Simulation summary

Formula & System & Functional & Remark & Shortest Pt–O bond length, q = +6 [Å] & Magnitude of the Pt displacement from its lattice site for defect charge +6 [Å] & Shortest Pt–O bond length, q = +5 [Å] & Magnitude of the Pt displacement from its lattice site for defect charge +5 [Å] & Shortest Pt–O bond length, q = +2 [Å] & Magnitude of the Pt displacement from its lattice site for defect charge +2 [Å] \\
\hline
rhombohedral BaTiO$_3$ & Pt-for-Ba substitution & DFT-HSE06 & this charge state isn't settled & 1.94 & 1.02 & 1.94 & 1.05 & 1.88 & 0.99 \\